{"compound": "La4Sn2As", "space_group": "I-42d", "method": "r2SCAN", "shortest La–As distance [Å]": 3.09, "shortest La–Sn distance [Å]": 3.22}
{"compound": "tetragonal Ca-Ni-Zn-Ga compound Ca2Ni4ZnGa3", "space_group": "P-4m2", "method": "r2SCAN", "shortest Ni–Ga distance [Å]": 2.37, "shortest Ni–Zn distance [Å]": 2.42, "shortest Ca–Ni distance [Å]": 3.13}
{"compound": "monoclinic Nb5Te8 (niobium telluride)", "space_group": "C2/m", "method": "r2SCAN+rVV10", "shortest Nb–Te distance [Å]": 2.73}
{"compound": "tetragonal La2Zn4GaGe3 (lanthanum zinc gallium germanide)", "space_group": "P-4m2", "method": "r2SCAN", "shortest Zn–Ge distance [Å]": 2.45, "shortest Zn–Ga distance [Å]": 2.55, "shortest La–Zn distance [Å]": 3.33}
{"compound": "orthorhombic Hf3Se (hafnium selenide)", "space_group": "Cmcm", "method": "r2SCAN", "shortest Hf–Se distance [Å]": 2.73}
{"compound": "Ca2TiMoO6", "space_group": "P-1", "method": "r2SCAN+U", "shortest Ti–O distance [Å]": 1.94, "shortest Mo–O distance [Å]": 1.98, "shortest Ca–O distance [Å]": 2.34}
{"compound": "rhombohedral KAg2InCl6 (potassium silver indium chloride)", "space_group": "R3", "method": "r2SCAN+rVV10", "shortest In–Cl distance [Å]": 2.53, "shortest Ag–Cl distance [Å]": 2.68, "shortest K–Cl distance [Å]": 2.98}
{"compound": "Sr2RuPtIn4", "space_group": "Amm2", "method": "r2SCAN", "shortest Ru–In distance [Å]": 2.77, "shortest Pt–In distance [Å]": 2.81, "shortest Sr–Ru distance [Å]": 3.08, "shortest Sr–Pt distance [Å]": 3.11}
{"compound": "rhombohedral BaSrSeS", "space_group": "R3m", "method": "r2SCAN+rVV10", "shortest Sr–S distance [Å]": 3.07, "shortest Sr–Se distance [Å]": 3.13, "shortest Ba–S distance [Å]": 3.18}
{"compound": "tetragonal Ru-Pt compound RuPt", "space_group": "P4/nmm", "method": "r2SCAN", "distance between nearest ruthenium atoms [Å]": 2.59, "distance between nearest platinum atoms [Å]": 2.71}
{"compound": "tetragonal Ba-Au-Ga-Sn compound Ba2Au3Ga4Sn", "space_group": "P-4m2", "method": "r2SCAN", "shortest Au–Ga distance [Å]": 2.63, "shortest Ga–Sn distance [Å]": 2.80, "shortest Ba–Ga distance [Å]": 3.49}
{"compound": "monoclinic HgOsCl6 (mercury osmium chloride)", "space_group": "C2/c", "method": "r2SCAN+rVV10", "shortest Os–Cl distance [Å]": 2.28, "shortest Hg–Cl distance [Å]": 2.53}